Relaxed structures from a DFT study of Ga on Hf's site near the interface of amorphous HfO2 on amorphous InGa3Zn2O8

They can include metastable forms and reference structures, such as a clean host or a free molecule. Learned potentials proposed many of the starting structures, and made any amorphous part.

A periodic cell (Ga31Hf39In10O160Zn20, charge -1), relaxed in r2SCAN:
260
Lattice="11 0 0 0 11 0 0 0 25.96" pbc="T T T"
O 6.27 8.428 0.005
Ga 0.835 4.873 0.137
O 0.659 1.326 0.392
Ga 1.775 9.325 0.532
O 4.468 5.751 0.716
O 0.585 7.945 0.737
O 4.147 10.995 0.708
Zn 4.707 1.904 0.945
O 10.225 5.84 0.932
O 3.435 8.452 0.912
In 9.721 2.408 1.074
O 7.542 9.995 1.476
O 7.144 5.818 1.626
Zn 7.187 0.898 1.727
O 1.787 5.466 1.671
Zn 7.026 7.947 1.772
In 9.671 9.831 1.863
O 0.991 10.317 1.923
Zn 5.655 4.562 2.037
Ga 1.381 1.261 2.138
Ga 4.443 9.768 2.111
O 3.121 2.024 2.207
O 6.159 2.607 2.169
Ga 0.464 6.745 2.238
O 8.97 7.756 2.345
O 0.548 2.995 2.409
In 3.42 6.756 2.427
O 9.337 0.871 2.498
O 8.866 3.71 2.528
Ga 8.851 5.599 2.477
Zn 2.572 3.832 2.69
O 5.188 8.051 2.866
O 5.669 0.062 3.038
O 1.656 7.814 3.158
O 4.2 4.895 3.365
O 10.539 5.786 3.549
O 3.284 10.128 3.509
Zn 7.516 2.888 3.605
Zn 4.004 1.001 3.712
Ga 1.451 9.621 3.723
Ga 0.117 4.061 3.877
O 10.263 9.614 4.001
O 1.14 0.719 4.071
O 8.107 6.017 4.252
In 10.055 0.791 4.505
In 9.014 7.91 4.482
Ga 6.707 10.618 4.459
O 1.853 4.268 4.574
Ga 5.404 7.841 4.711
O 7.056 8.854 4.719
O 7.994 0.926 4.949
O 3.446 6.887 4.885
O 10.199 2.962 5.04
O 6.592 3.518 5.122
Ga 3.432 5.033 5.154
O 3.648 1.95 5.292
Ga 7.186 5.164 5.545
O 1.579 9.293 5.602
O 5.865 6.406 5.735
O 5.846 0.211 5.991
In 1.877 1.193 6.017
Ga 2.73 8.011 6.131
Zn 5.036 2.876 6.176
O 9.703 7.871 6.45
O 4.548 8.663 6.363
O 10.786 0.305 6.561
Zn 10.968 9.301 6.671
Ga 7.422 1.076 6.759
Ga 10.436 3.384 6.802
O 4.047 4.509 6.842
Ga 4.725 10.351 7.123
O 1.038 2.617 7.315
O 10.528 5.125 7.315
O 7.93 5.172 7.265
Zn 5.647 7.226 7.419
O 3.015 10.985 7.402
O 6.296 2.301 7.58
O 9.078 2.303 7.574
Ga 9.112 6.59 7.624
O 2.032 7.41 7.727
O 8.292 10.743 7.802
Ga 9.907 0.627 8.206
Zn 0.93 5.862 8.285
O 7.394 7.625 8.252
O 5.759 10.373 8.633
In 7.686 3.587 8.665
O 0.387 9.794 8.66
Ga 4.204 4.651 8.772
O 4.548 6.638 8.897
Ga 7.44 9.402 8.869
Ga 2.186 10.308 8.904
Zn 1.774 2.639 9.01
Zn 5.462 1.514 9.183
O 3.769 2.854 9.155
O 10.202 6.891 9.209
Ga 2.852 7.37 9.459
O 6.014 4.606 9.587
O 2.373 5.447 9.608
O 3.455 9.159 9.596
O 1.954 0.759 9.966
O 9.909 0.994 10.038
Ga 10.723 8.673 10.017
O 7.18 2.03 10.085
O 8.953 9.314 10.14
In 6.331 6.628 10.194
O 8.876 4.15 10.434
O 6.434 8.824 10.504
O 1.338 7.822 10.611
Ga 9.567 5.861 10.678
Ga 4.868 9.88 10.68
O 4.843 0.704 10.796
O 1.145 3.126 10.755
Ga 8.313 0.921 11.02
Zn 0.491 0.442 11.132
In 3.308 1.99 11.21
O 8.156 6.842 11.193
Ga 1.855 4.785 11.422
Zn 7.216 3.463 11.528
O 3.56 4.02 11.701
O 10.995 5.326 11.684
Ga 7.969 8.79 11.699
O 5.08 6.694 11.872
O 0.109 9.609 11.869
In 10.267 3.154 12.015
O 7.712 10.669 12.222
O 4.529 9.379 12.404
O 8.345 2.104 12.499
Ga 4.739 5.073 12.539
Ga 1.159 8.048 12.504
O 10.967 1.294 12.799
O 2.136 6.334 12.836
O 2.798 0.924 12.924
O 6.271 4.163 12.958
Zn 5.707 8.066 13.2
O 1.299 3.728 13.307
O 10.607 7.409 13.403
O 7.613 8.227 13.39
Zn 10.415 10.415 13.481
Zn 3.471 10.226 13.658
O 9.723 4.219 13.801
Hf 0.279 5.529 13.877
Hf 7.435 0.798 14.091
Hf 1.538 1.933 14.087
O 2.117 8.636 14.079
O 4.352 5.259 14.397
Zn 8.935 7.413 14.538
O 5.748 2.046 14.676
Hf 3.206 6.938 14.722
O 8.97 10.682 14.733
Hf 5.83 4.044 15.029
O 4.94 7.968 14.98
O 0.622 10.89 15.058
O 8.459 2.136 15.335
O 6.154 10.624 15.273
O 1.7 5.662 15.38
O 3.001 2.422 15.467
O 7.417 5.067 15.591
O 10.117 5.953 15.62
O 3.36 10.57 15.565
O 0.302 2.331 15.68
Hf 9.233 4.054 15.824
Hf 9.967 0.879 16.1
Hf 4.631 1.029 16.09
O 7.979 7.91 16.149
Hf 1.594 9.495 16.188
Hf 6.192 8.869 16.45
O 2.729 7.69 16.603
O 0.035 8.127 16.686
O 5.464 3.935 17.011
Hf 1.852 3.061 17.103
O 0.011 4.164 17.096
Hf 0.742 6.239 17.108
O 5.529 7.142 17.525
O 10.216 10.393 17.459
O 5.941 1.177 17.606
O 8.504 4.268 17.713
Hf 9.168 8.52 17.716
Hf 6.916 5.601 17.805
O 9.539 1.833 17.872
O 3.526 1.942 17.858
O 7.556 9.749 17.887
O 2.208 10.095 17.934
O 2.235 4.852 18.017
O 5.013 9.635 18.009
O 1.091 1.825 18.473
Hf 3.74 8.02 18.451
O 8.285 6.871 18.664
Hf 5.3 2.84 18.795
Hf 10.115 3.655 18.931
O 10.799 5.785 18.933
O 1.691 7.487 18.952
Hf 10.067 0.393 19.242
Hf 2.676 0.591 19.274
Hf 6.439 10.936 19.259
O 6.196 4.708 19.433
O 10.174 8.517 19.517
O 3.889 6.384 19.643
O 6.934 2.069 19.77
Hf 1.798 5.617 19.949
O 4.621 0.934 19.959
O 0.817 10.836 20.132
O 8.391 10.808 20.148
O 8.895 4.552 20.25
O 3.274 9.272 20.152
O 9.923 2.068 20.4
O 4.226 3.489 20.433
O 0.773 3.896 20.36
Hf 0.996 8.809 20.45
Hf 9.477 6.559 20.451
O 6.181 9.816 21.003
O 2.375 1.656 21.088
Hf 7.555 3.349 21.212
Hf 4.74 5.374 21.245
O 0.445 6.869 21.253
O 8.114 7.789 21.328
Hf 0.543 2.225 21.567
O 2.687 5.785 21.769
Hf 4.476 9.14 21.845
Hf 4.184 2.074 22.025
O 6.642 4.974 21.992
O 5.34 7.252 22.006
O 10.351 9.621 21.972
Hf 8.319 9.775 21.965
O 2.032 8.778 22.323
O 9.177 5.767 22.408
O 4.227 0.035 22.522
O 6.191 2.219 22.458
O 8.737 2.877 22.773
O 4.186 4.03 22.893
Hf 7.318 6.736 22.93
O 0.442 3.411 23.141
Hf 1.568 6.846 23.141
O 0.584 0.816 23.194
Ga 0.704 9.939 23.34
O 8.159 0.164 23.466
O 7.503 8.698 23.613
Hf 9.618 4.407 23.86
O 3.171 1.74 24.042
O 0.253 8.241 24.018
O 4.372 8.964 23.98
Hf 7.277 1.962 24.216
O 3.058 6.455 24.413
O 0.293 5.802 24.46
O 5.788 5.987 24.456
Hf 3.984 10.9 24.571
Hf 1.246 2.152 24.663
O 8.514 6.323 24.696
O 5.97 0.365 24.83
Hf 4.133 4.474 24.82
O 1.982 10.207 24.895
O 8.033 3.74 24.987
Hf 7.508 10.002 25.24
Hf 4.64 7.47 25.337
O 2.295 3.838 25.443
Hf 10.084 7.427 25.403
O 5.369 3.057 25.453
O 10.649 3.495 25.516
Zn 7.159 5.272 25.746
O 9.398 9.298 25.741
O 8.204 1.194 25.954

A periodic cell (Ga31Hf39In10O160Zn20, charge -1), relaxed in r2SCAN:
260
Lattice="11 0 0 0 11 0 0 0 25.96" pbc="T T T"
O 6.206 8.461 0.032
Ga 0.924 4.838 0.082
Ga 1.688 9.331 0.239
O 0.533 1.341 0.487
O 4.521 5.719 0.713
O 4.516 10.985 0.674
O 10.399 5.944 0.788
O 3.362 8.457 0.817
Zn 4.894 1.884 0.972
O 0.13 8.355 1.014
In 9.793 2.477 1.125
O 7.963 9.846 1.159
O 1.828 5.531 1.599
Zn 7.398 0.721 1.676
O 7.196 5.819 1.677
Zn 7.108 7.927 1.715
O 1.224 10.359 1.94
Zn 5.688 4.581 2.022
Ga 4.524 9.714 2.005
In 9.896 9.796 1.973
Ga 1.46 1.259 2.139
O 3.211 2.009 2.145
O 6.182 2.673 2.202
Ga 0.475 6.797 2.203
O 0.658 3.026 2.432
In 3.455 6.747 2.374
O 9.348 0.863 2.513
O 8.921 7.67 2.491
O 8.932 3.756 2.575
Ga 8.839 5.646 2.647
Zn 2.632 3.825 2.681
O 5.23 8.033 2.804
O 5.95 0.019 2.926
O 1.736 7.826 3.093
O 4.223 4.916 3.359
O 10.608 5.785 3.494
O 3.534 10.137 3.521
Zn 4.195 1.034 3.622
Zn 7.547 2.875 3.594
Ga 1.713 9.646 3.662
Ga 0.179 4.08 3.889
O 1.207 0.712 4.078
O 10.165 9.648 4.098
O 8.237 5.963 4.439
In 10.105 0.801 4.529
Ga 6.772 10.632 4.498
O 1.909 4.28 4.585
In 8.951 7.95 4.584
Ga 5.36 7.85 4.686
O 7.005 8.852 4.772
O 3.471 6.918 4.878
O 8.043 0.945 4.987
O 10.264 2.964 5.041
O 6.637 3.497 5.139
Ga 3.485 5.057 5.147
O 3.729 1.956 5.204
O 1.629 9.287 5.528
Ga 7.172 5.141 5.62
O 5.859 6.405 5.706
O 5.859 0.245 5.982
In 1.944 1.283 5.982
Ga 2.742 8.011 6.148
Zn 5.069 2.869 6.167
O 4.547 8.676 6.377
O 9.725 7.901 6.51
O 10.84 0.341 6.577
Zn -0.001 9.343 6.585
Ga 7.455 1.108 6.78
Ga 10.451 3.383 6.81
O 4.083 4.505 6.834
Ga 4.732 10.373 7.108
O 1.093 2.682 7.293
O 10.508 5.13 7.319
O 7.895 5.189 7.343
O 3.02 0.019 7.377
Zn 5.648 7.237 7.397
O 6.307 2.311 7.597
O 9.102 2.304 7.594
Ga 9.108 6.598 7.647
O 2.011 7.417 7.721
O 8.304 10.748 7.803
Ga 9.935 0.595 8.222
O 7.381 7.643 8.243
Zn 0.913 5.864 8.29
O 0.369 9.811 8.649
O 5.758 10.397 8.624
In 7.694 3.579 8.701
Ga 4.21 4.647 8.767
O 4.536 6.637 8.873
Ga 7.432 9.415 8.866
Ga 2.173 10.331 8.873
Zn 1.758 2.648 9.018
Zn 5.453 1.519 9.189
O 3.76 2.857 9.154
O 10.191 6.886 9.235
Ga 2.842 7.378 9.452
O 5.999 4.599 9.611
O 2.356 5.457 9.608
O 3.442 9.171 9.556
O 1.934 0.764 9.959
Ga 10.71 8.681 10.008
O 9.908 0.988 10.054
O 7.171 2.021 10.099
O 8.934 9.314 10.141
In 6.314 6.631 10.176
O 8.862 4.144 10.468
O 6.41 8.826 10.494
O 1.33 7.833 10.608
Ga 9.546 5.86 10.701
Ga 4.844 9.881 10.664
O 4.823 0.704 10.797
O 1.129 3.132 10.762
Ga 8.307 0.908 11.025
Zn 0.493 0.433 11.154
In 3.29 1.994 11.21
O 8.13 6.842 11.193
Ga 1.835 4.799 11.418
Zn 7.198 3.452 11.55
O 3.529 4.018 11.706
O 10.971 5.314 11.701
Ga 7.939 8.785 11.699
O 5.055 6.686 11.849
O 0.074 9.597 11.867
In 10.255 3.138 12.031
O 7.688 10.66 12.221
O 4.478 9.359 12.377
O 8.325 2.089 12.511
Ga 4.722 5.069 12.527
Ga 1.117 8.032 12.502
O 10.949 1.283 12.818
O 2.097 6.317 12.835
O 2.77 0.923 12.917
O 6.234 4.142 12.969
Zn 5.662 8.056 13.18
O 1.264 3.705 13.339
O 10.566 7.392 13.408
O 7.569 8.221 13.392
Zn 10.344 10.405 13.467
Zn 3.429 10.21 13.632
O 9.693 4.193 13.822
Hf 0.239 5.509 13.889
Hf 7.389 0.803 14.087
Hf 1.531 1.92 14.114
O 2.077 8.611 14.072
O 4.299 5.25 14.377
Zn 8.896 7.418 14.546
O 5.697 2.028 14.694
Hf 3.158 6.921 14.725
O 8.903 10.671 14.735
Hf 5.749 4.022 15.039
O 4.894 7.945 14.962
O 0.528 10.827 15.044
O 6.094 10.611 15.241
O 8.43 2.131 15.336
O 1.654 5.656 15.387
O 2.994 2.424 15.498
O 3.27 10.569 15.522
O 7.346 5.053 15.59
O 10.071 5.941 15.629
O 0.343 2.24 15.75
Hf 9.149 4.062 15.838
Hf 9.92 0.857 16.098
Hf 4.578 0.979 16.106
O 7.933 7.855 16.169
Hf 1.535 9.472 16.165
Hf 6.148 8.86 16.412
O 2.668 7.678 16.619
O 10.972 8.109 16.716
O 5.384 3.972 17.01
O 10.965 4.141 17.088
Hf 0.686 6.215 17.109
Hf 1.819 3.008 17.159
O 10.126 10.391 17.484
O 5.949 1.239 17.568
O 5.468 7.214 17.555
O 8.444 4.29 17.735
Hf 9.12 8.496 17.747
Hf 6.86 5.658 17.788
O 3.488 1.88 17.881
O 9.513 1.86 17.859
O 7.483 9.718 17.853
O 4.916 9.757 17.867
O 2.121 10.113 17.896
O 2.182 4.839 18.041
Hf 3.657 8.117 18.454
O 1.039 1.791 18.558
O 8.246 6.855 18.682
Hf 5.269 2.87 18.781
Hf 10.07 3.668 18.93
O 10.762 5.783 18.944
O 1.638 7.553 19.038
Hf 10.06 0.442 19.231
Hf 6.397 10.967 19.162
Hf 2.685 0.503 19.324
O 6.078 4.791 19.395
O 10.098 8.46 19.568
O 6.921 2.122 19.75
O 3.836 6.492 19.667
O 4.645 0.955 19.953
Hf 1.78 5.647 19.964
O 3.274 9.478 20.079
O 8.345 10.813 20.069
O 0.731 10.823 20.224
O 8.875 4.553 20.288
O 9.863 2.094 20.429
O 4.175 3.466 20.404
O 0.738 3.896 20.36
Hf 9.464 6.519 20.495
Hf 0.899 8.802 20.584
O 6.106 9.71 20.818
O 2.391 1.568 21.14
Hf 4.763 5.349 21.17
Hf 7.612 3.261 21.256
O 0.41 6.812 21.335
O 7.987 7.644 21.289
Hf 0.579 2.231 21.527
Hf 8.006 9.607 21.725
O 2.697 5.629 21.755
Hf 4.361 9.06 21.865
Hf 4.247 2.035 21.985
O 6.661 4.921 21.95
O 5.259 7.186 22.046
O 10.181 9.352 22.012
O 2.285 8.484 22.117
O 6.26 2.169 22.472
O 9.137 5.746 22.53
O 4.345 10.974 22.5
O 8.794 2.771 22.827
O 4.305 4 22.859
Hf 7.25 6.659 22.984
O 0.613 3.351 23.135
Hf 1.75 6.825 23.139
O 0.306 0.875 23.275
O 8.373 10.995 23.299
O 7.087 8.732 23.398
Ga 10.208 10.453 23.488
Hf 9.803 4.287 23.765
O 3.31 1.778 23.945
O 4.201 8.946 24.029
Hf 7.252 2.136 24.33
O 0.283 5.826 24.305
O 3.196 6.232 24.381
O 5.863 5.957 24.493
O 1.129 8.214 24.635
Hf 4.099 10.926 24.559
O 6.182 0.314 24.703
Hf 1.363 1.916 24.727
Hf 4.188 4.376 24.769
O 8.457 6.869 24.778
O 8.109 3.983 24.881
O 9.652 9.453 24.972
Hf 7.543 9.859 25.05
O 2.158 10.811 25.166
Hf 4.622 7.428 25.326
Hf 10.316 7.447 25.29
O 5.545 2.965 25.364
O 10.721 3.5 25.493
O 2.36 3.725 25.461
Zn 7.371 5.498 25.769
O 8.26 1.395 25.956

A periodic cell (Ga31Hf39In10O160Zn20, charge +1), relaxed in r2SCAN:
260
Lattice="11 0 0 0 11 0 0 0 25.96" pbc="T T T"
Ga 0.898 4.851 0.105
O 0.521 1.322 0.477
Ga 1.833 9.399 0.551
O 4.572 0.024 0.669
O 4.519 5.749 0.721
O 0.719 7.951 0.661
O 10.25 5.902 0.933
O 3.515 8.501 0.9
Zn 4.725 1.959 0.994
In 9.707 2.452 1.106
O 7.506 9.989 1.395
O 1.839 5.467 1.633
Zn 7.146 0.87 1.711
O 7.191 5.889 1.69
Zn 7.081 7.967 1.777
In 9.694 9.86 1.889
O 0.971 10.314 1.965
Zn 5.702 4.614 2.061
Ga 4.556 9.794 2.082
Ga 1.357 1.279 2.172
O 3.125 2.01 2.175
O 6.202 2.655 2.154
Ga 0.533 6.755 2.192
In 3.471 6.783 2.418
O 8.962 7.825 2.391
O 9.241 0.878 2.517
O 0.568 3.023 2.452
Ga 8.913 5.631 2.518
O 8.867 3.745 2.55
Zn 2.595 3.842 2.688
O 5.251 8.088 2.863
O 5.768 0.117 3.08
O 1.705 7.836 3.124
O 4.228 4.91 3.359
O 3.337 10.176 3.427
O 10.603 5.823 3.532
Zn 7.555 2.87 3.641
Zn 4.035 1.016 3.71
Ga 1.505 9.639 3.717
Ga 0.162 4.1 3.918
O 10.256 9.654 4.032
O 1.158 0.738 4.082
O 8.185 6.03 4.298
In 10.068 0.81 4.526
In 9.031 7.948 4.53
Ga 6.752 10.658 4.54
O 1.903 4.295 4.578
Ga 5.433 7.875 4.719
O 7.079 8.889 4.755
O 3.485 6.925 4.868
O 8.016 0.989 4.992
O 10.22 2.987 5.049
O 6.604 3.539 5.128
Ga 3.48 5.07 5.155
O 3.671 1.967 5.28
Ga 7.215 5.18 5.557
O 1.622 9.315 5.579
O 5.886 6.419 5.716
O 5.868 0.255 6.043
In 1.894 1.234 6.028
Ga 2.762 8.029 6.134
Zn 5.05 2.896 6.181
O 4.573 8.693 6.371
O 9.74 7.896 6.481
O 10.813 0.332 6.573
Zn 0.01 9.324 6.664
Ga 7.456 1.135 6.808
Ga 10.434 3.396 6.82
O 4.071 4.531 6.843
Ga 4.734 10.376 7.152
O 1.054 2.657 7.319
O 10.528 5.142 7.313
O 7.931 5.192 7.286
O 3.022 0.011 7.405
Zn 5.664 7.222 7.411
O 6.291 2.344 7.612
O 9.077 2.312 7.592
Ga 9.124 6.607 7.636
O 2.038 7.431 7.715
O 8.301 10.761 7.81
Ga 9.929 0.617 8.225
O 7.403 7.644 8.238
Zn 0.94 5.875 8.269
In 7.695 3.62 8.693
O 0.385 9.814 8.66
O 5.759 10.417 8.676
Ga 4.205 4.666 8.776
O 4.555 6.656 8.888
Ga 7.458 9.413 8.864
Ga 2.185 10.327 8.903
Zn 1.771 2.642 9.019
Zn 5.453 1.578 9.21
O 3.78 2.855 9.156
O 10.206 6.892 9.227
Ga 2.861 7.387 9.448
O 6.007 4.619 9.604
O 2.383 5.454 9.588
O 3.462 9.178 9.579
O 1.946 0.768 9.974
Ga 10.727 8.674 10.011
O 9.916 1.008 10.051
O 7.173 2.037 10.099
O 8.958 9.323 10.124
In 6.332 6.64 10.188
O 8.869 4.151 10.454
O 6.444 8.823 10.49
O 1.352 7.827 10.6
Ga 4.897 9.909 10.617
Ga 9.566 5.861 10.693
O 4.84 0.738 10.806
O 1.174 3.134 10.77
Ga 8.317 0.921 11.023
Zn 0.494 0.421 11.15
In 3.278 2.012 11.233
O 8.155 6.85 11.199
Ga 1.859 4.817 11.406
Zn 7.229 3.472 11.564
O 3.557 4.042 11.689
O 10.99 5.303 11.687
Ga 7.98 8.798 11.681
O 5.064 6.72 11.864
O 0.077 9.586 11.857
In 10.285 3.134 12.03
O 7.723 10.661 12.22
O 4.583 9.442 12.374
O 8.339 2.097 12.506
Ga 4.739 5.088 12.531
Ga 1.134 8.031 12.491
O 10.962 1.274 12.811
O 2.111 6.309 12.822
O 2.788 0.907 12.919
O 6.253 4.167 12.97
Zn 5.697 8.08 13.165
O 1.271 3.688 13.346
O 10.587 7.386 13.393
O 7.599 8.23 13.375
Zn 10.359 10.399 13.468
Zn 3.462 10.213 13.626
O 9.698 4.194 13.808
Hf 0.256 5.499 13.88
O 2.126 8.622 14.027
Hf 7.415 0.797 14.097
Hf 1.541 1.899 14.119
O 4.305 5.248 14.375
Zn 8.937 7.427 14.537
O 5.73 2.027 14.684
Hf 3.177 6.92 14.707
O 8.924 10.659 14.747
O 4.917 7.955 14.93
Hf 5.75 4.017 15.037
O 0.545 10.816 15.037
O 8.462 2.122 15.345
O 6.12 10.611 15.255
O 1.665 5.663 15.377
O 3.024 2.428 15.473
O 3.31 10.571 15.517
O 7.339 5.055 15.596
O 10.072 5.949 15.613
O 0.372 2.205 15.762
Hf 9.147 4.074 15.819
Hf 9.936 0.842 16.12
Hf 4.597 0.999 16.098
O 7.931 7.869 16.124
Hf 1.567 9.467 16.144
Hf 6.153 8.857 16.412
O 2.706 7.685 16.584
O 10.997 8.114 16.654
O 5.399 3.926 17.011
Hf 1.832 3.016 17.133
O 10.961 4.13 17.054
Hf 0.698 6.222 17.094
O 5.465 7.169 17.525
O 10.118 10.376 17.506
O 5.94 1.202 17.6
O 8.445 4.25 17.722
Hf 9.128 8.49 17.694
Hf 6.849 5.614 17.785
O 9.508 1.812 17.904
O 3.491 1.877 17.864
O 4.935 9.698 17.912
O 7.483 9.692 17.871
O 2.127 10.119 17.876
O 2.188 4.829 18.026
Hf 3.679 8.063 18.432
O 1.042 1.86 18.561
O 8.233 6.836 18.65
Hf 5.264 2.843 18.798
Hf 10.087 3.615 18.906
O 10.766 5.728 18.914
O 1.646 7.482 18.947
Hf 6.37 10.918 19.198
Hf 10.017 0.388 19.28
Hf 2.654 0.526 19.297
O 6.051 4.774 19.399
O 10.15 8.377 19.448
O 3.827 6.457 19.681
O 6.896 2.095 19.801
Hf 1.765 5.598 19.941
O 4.611 0.936 19.973
O 3.248 9.413 20.062
O 0.775 10.814 20.128
O 8.296 10.791 20.103
O 8.836 4.511 20.228
O 4.142 3.455 20.407
O 0.703 3.888 20.392
Hf 9.467 6.487 20.407
O 9.826 2.059 20.489
Hf 0.944 8.786 20.465
O 6.115 9.709 20.906
O 2.348 1.591 21.131
Hf 4.742 5.324 21.171
Hf 7.632 3.229 21.286
O 0.408 6.809 21.259
O 8.046 7.652 21.296
Hf 0.536 2.228 21.569
O 10.22 9.461 21.671
O 2.648 5.637 21.771
Hf 8.087 9.586 21.786
Hf 4.351 9.054 21.852
Hf 4.191 2.014 21.981
O 6.643 4.887 21.951
O 5.279 7.172 22.026
O 2.262 8.496 22.132
O 9.152 5.643 22.405
O 6.211 2.17 22.504
O 4.253 10.967 22.494
O 4.241 3.997 22.873
Hf 7.235 6.636 22.922
O 8.68 2.803 22.976
Hf 1.62 6.839 23.059
O 0.413 0.773 23.246
O 0.467 3.335 23.196
Ga 10.624 10.112 23.353
O 7.182 8.666 23.486
O 8.767 10.604 23.516
Hf 9.667 4.373 23.906
O 0.241 8.405 23.92
O 3.208 1.736 23.968
O 4.273 8.951 24.025
Hf 7.092 2.213 24.404
O 3.099 6.374 24.405
O 0.328 5.834 24.451
O 5.808 5.948 24.455
O 6.169 0.311 24.576
O 8.541 6.476 24.647
Hf 4.055 10.921 24.555
Hf 1.272 1.974 24.705
Hf 4.096 4.467 24.76
O 8.059 3.899 25.125
Hf 7.542 9.917 25.13
O 2.155 10.59 25.191
Hf 4.641 7.457 25.325
O 5.407 3.009 25.389
O 2.322 3.745 25.449
Hf 10.189 7.449 25.364
O 10.689 3.499 25.549
Zn 7.222 5.495 25.787
O 9.431 9.28 25.791
O 6.364 8.318 25.945
O 8.143 1.263 25.956
